DFT results

crystal; case; functional; remark; electric quadrupole coupling constant C_Q of the O-17 nucleus [MHz]; electric field gradient asymmetry parameter
amorphous InGaZnO4; "O atom (bonded to 1 In, 1 Ga and 1 Zn; 3.02 Å from the defect) at an O vacancy holding one H (charge +1; as H on metal; the missing O was bonded to 2 In and 2 Zn; nearest metals In at 2.0 Å, Zn at 2.2 Å, Zn at 2.2 Å, In at 2.6 Å and Zn at 3.2 Å)"; r2SCAN; "such values missed their lab check; a learned potential made the glass"; 3.33; 0.50